Simulation summary

Calculations on Pm-3m SrMg(100) on I4/mcm Ta2Ni(110) with r2SCAN+rVV10 yield a separation work of 3.07 J/m2, a smallest cross-interface atomic separation of 2.81 Å and a work function difference (SrMg minus Ta2Ni) of -0.62 eV. With r2SCAN with HSE06 band edges, we obtain for W3Sn on amorphous Al2O3 (remark: a learned potential made the glass; doubtful) a p-type SBH of 3.92 eV. Calculations on the TiRu–3C-SiC(100) interface with r2SCAN with HSE06 band edges (remark: this method failed its lab check) yield an n-type SBH of 1.32 eV and a p-type SBH of 0.90 eV. With r2SCAN+rVV10, we obtain for Nb4N5(001) grown on ScAl3(111) a separation work of 1.76 J/m2, a smallest cross-interface atomic separation of 1.96 Å and a work function difference (Nb4N5 minus ScAl3) of -1.24 eV. Calculations on monolayer GeS on Ru(10-11) with r2SCAN+rVV10 with HSE06 band edges (remark: the sheet didn't stay whole; this method failed a lab check: a barrier's change between two contacts, against spectra) yield an n-type SBH of 0.802 eV and a p-type SBH of 1.598 eV. Calculations on the CaIn2P2(0001)/CeO2(111) heterojunction with r2SCAN+rVV10 with HSE06 band edges yield a valence band offset ΔEv (positive if lower in CeO2) of 2.10 eV and a conduction band offset ΔEc (positive if lower in CeO2) of -0.24 eV. Calculations on Au(111)/MgH2(101) with r2SCAN+rVV10 with HSE06 band edges (remark: this method failed a lab check: a barrier's change between two metals on one substrate) yield an n-type SBH of 1.85 eV and a p-type SBH of 3.03 eV. With HSE06 + spin-orbit coupling, we obtain for the interface of Zn0.5625Cd0.4375S0.375Se0.625 with Hg0.4375Zn0.5625S0.3125Se0.625Te0.0625 on InP(110) a conduction band offset ΔEc (positive if lower in Zn0.5625Cd0.4375S0.375Se0.625) of -0.487 eV, a valence band offset ΔEv (positive if lower in Hg0.4375Zn0.5625S0.3125Se0.625Te0.0625) of -0.391 eV, a theoretical bandgap of Zn0.5625Cd0.4375S0.375Se0.625 of 1.833 eV and a theoretical bandgap of Hg0.4375Zn0.5625S0.3125Se0.625Te0.0625 of 0.955 eV. With r2SCAN+rVV10, we obtain for cubic TaN(100) grown on HfSiO4(110) (remark: this method failed a lab check: work of separation) a separation work of 1.48 J/m2. With r2SCAN with hybrid band edges, we obtain for a-PrTaO4/GaN (remark: a learned potential made the glass; this method failed a lab check: barrier for electrons; 4f levels left out) a conduction band offset (PrTaO4 minus GaN) of 1.692 eV. With r2SCAN+rVV10, we obtain for Fe(110) grown on cubic CdS(110) a smallest cross-interface atomic separation of 2.32 Å and an interface dipole Δ of 0.40 eV. With r2SCAN+rVV10, we obtain for YPd3(110) grown on CaCrO4(101) (remark: this method failed a lab check: work of separation) a separation work of 1.84 J/m2. With r2SCAN with HSE06 band edges, we obtain for the AuSn–Ge(111) interface (remark: this method failed its lab check) an n-type SBH of 0.67 eV and a p-type SBH of -0.02 eV. Calculations on PrH2(110)/Sr2Sn(100) with r2SCAN+rVV10 with HSE06 band edges (remark: this method failed a lab check: a barrier's change between two metals on one substrate; 4f levels left out) yield an n-type SBH of 0.20 eV and a p-type SBH of 0.33 eV. Calculations on the Ti5Si3–Si(111) interface, with segregated Mg with r2SCAN with HSE06 band edges (remark: this method failed its lab check) yield an n-type SBH of 0.33 eV and a p-type SBH of 0.79 eV. With r2SCAN+rVV10, we obtain for I-42d MgGeP2(001) on I-42d CdSnP2(100) (remark: not checked against measurements) a valence band offset ΔEv (positive if lower in CdSnP2) of -0.28 eV and a conduction band offset ΔEc (positive if lower in CdSnP2) of 0.57 eV. Calculations on SrZrN2(10-14) grown on CuAlS2(101) with r2SCAN+rVV10 yield a separation work of 0.97 J/m2, a smallest cross-interface atomic separation of 1.84 Å and an interface dipole Δ of -1.94 eV. With r2SCAN+rVV10, we obtain for YF3(010) grown on Mo(110) (remark: this method missed its lab check) an out-of-plane static εr of the film of 8.95. Calculations on amorphous SiO2/predominantly crystalline HfO2 with an oxide layer of 50% indium and 50% tin with r2SCAN with HSE06's opening (remark: a learned potential made the glass) yield a theoretical VBM-to-CBM gap of the slab of 3.571 eV. Calculations on an Ir(111)/Sr-terminated SrZrO3(101) stack with r2SCAN+rVV10 (remark: this method failed a lab check: a work of adhesion's change between two substrates) yield an ideal work of separation (W_sep) of 1.04 J/m2, an adhesion work (no more than twice the surface energy of the metal) of 1.04 J/m2 and a contact angle θ of 130 deg. With r2SCAN, we obtain for substitutional Sb on the Ge site at the GeO2/Ge(001) interface (incorporated dose: 1.55x10^14 at/cm2) (remark: includes band bending; an idealized interface; this method failed its lab check) an upward shift of the GeO2 band edges relative to germanium caused by the dopant of 0.09 eV. With r2SCAN+rVV10, we obtain for BaO(100) grown on GaP(100) a separation work of 1.23 J/m2, a smallest cross-interface atomic separation of 1.91 Å and an interface dipole Δ of -3.14 eV. Calculations on R-3m Sr2NI(10-11) on Pna21 ZnCl2(110) with r2SCAN+rVV10 yield a separation work of 0.55 J/m2, a smallest cross-interface atomic separation of 2.51 Å and an interface dipole Δ of -0.74 eV. Calculations on the Ni2P–GaN(0001) interface with r2SCAN yield an interface energy per unit area of 1.14 J/m2. With r2SCAN+rVV10, we obtain for Fe(100) grown on HoNiSb(100) a smallest cross-interface atomic separation of 2.38 Å and an interface dipole Δ of 0.27 eV. Calculations on Li2CeN2(0001) grown on B6As(0001) with r2SCAN+rVV10 yield a separation work of 0.74 J/m2, a smallest cross-interface atomic separation of 2.43 Å and an interface dipole Δ of -1.95 eV. With r2SCAN with HSE06 band edges, we obtain for the Pt3Ga–CdS(0001) interface (remark: this method failed its lab check) an n-type SBH of 0.82 eV and a p-type SBH of 1.34 eV. Calculations on a largely disordered Cd3Pd/a-HfO2 gate stack, with 2 O/nm² at the interface with r2SCAN with HSE06 band edges (remark: a learned potential made the glass; doubtful) yield a p-type SBH of 3.435 eV. With r2SCAN+rVV10, we obtain for Ca3WO6(10-1) grown on Gd3BiO3(100) a separation work of 1.75 J/m2, a smallest cross-interface atomic separation of 2.03 Å and an interface dipole Δ of 0.20 eV. With r2SCAN+rVV10, we obtain for a Cu3Au(111)/Ta2O5(111) stack (remark: this method failed a lab check: a work of adhesion's change between two substrates) an ideal work of separation (W_sep) of 0.83 J/m2, an adhesion work (no more than twice the surface energy of the metal) of 0.83 J/m2 and a contact angle θ of 119 deg. Calculations on CuGaS2(103) grown on CuAlS2(103), lattice match 4 with r2SCAN+rVV10 yield a separation work of 2.01 J/m2, a min. cross-interface atomic distance of 2.26 Å and an interface dipole Δ of -0.57 eV. Calculations on the Nb4N5–InGaP2(001) interface with r2SCAN with HSE06 band edges (remark: this method failed its lab check) yield an n-type SBH of 0.93 eV and a p-type SBH of 0.80 eV.